DFT results

Q: What does BKS (force field) give for low cristobalite (SiO2)?
A: The E − E(C2) is -163.6 meV/atom.

Task: estimate the PBE result for MgZnO2 (P3m1) (remark: doubtful: it includes the strain energy of another functional's geometry).
Answer: E − E(C2) -15.59 meV/atom

Task: estimate the rSCAN result for zinc-blende SiC (remark: doubtful: it includes the strain energy of another functional's geometry).
Answer: E − E(C2) -818.8 meV/atom

Task: estimate the PBEsol result for BAlN2 (P-4m2).
Answer: E − E(C2) 69.81 meV/atom